With r2SCAN+rVV10, we obtain for a freestanding (100)-oriented Hf0.5Zr0.5O2 thin film 6 cation layers thick, cut from the ferroelectric orthorhombic Pca2_1 phase (polar along c, Hf and Zr ordered in alternate layers, after adsorption of 2 H2O on each face of the 26 Å² cell) (remark: not checked against measurements) a mean M–(μ_2-O) bond distance on the face with positive bound charge of 2.01 Å, a mean QTAIM charge of O with 2 nearest-neighbour cations at the polarisation's positive face of -1.27 e, a mean M–(μ_3-O) bond distance on the face with positive bound charge of 2.13 Å, a mean QTAIM charge of O with 3 nearest-neighbour cations at the polarisation's positive face of -1.34 e, an average cation–OH bond length for 2-fold coordinated OH on the positive polar surface of 2.20 Å and an average Bader charge of OH coordinated to 2 cations on the positively polarized surface of -0.70 e.
Calculations on polar o-HfO2 (100) (bulk Pmn2_1, free-standing slab, 3 cation layers) (indexed with a = 3.4 Å, b = 5.1 Å, c = 3.8 Å, no adsorbates) with r2SCAN+rVV10 (remark: not checked against measurements; it may have no barrier to the lower form; only metastable) yield a mean surface M–(μ_2-O) bond distance of 2.01 Å, a ⟨q_Bader⟩ of surface O_2c of -1.26 e, a mean surface M–(μ_3-O) bond distance of 2.22 Å and a ⟨q_Bader⟩ of surface O_3c of -1.33 e.
Calculations on a free-standing (100) film of 2 cation layers cut from polar orthorhombic (Pca21) ZrO2 (polar axis c, bare) with r2SCAN+rVV10 (remark: not checked against measurements; the film left that phase as it relaxed, and what it became depends on the search) yield a mean surface M–(μ_2-O) bond distance of 2.01 Å and a ⟨q_Bader⟩ of surface O_2c of -1.30 e.